Simulation summary

r2SCAN+rVV10 gives CsCuPaS4 [P21/m] a mean Bader basin volume V_Bader of Cs of 35.2 Å^3, a mean Bader basin volume V_Bader of Cu of 12.1 Å^3, a mean Bader basin volume V_Bader of Pa of 18.2 Å^3 and a mean Bader basin volume V_Bader of S of 25.8 Å^3.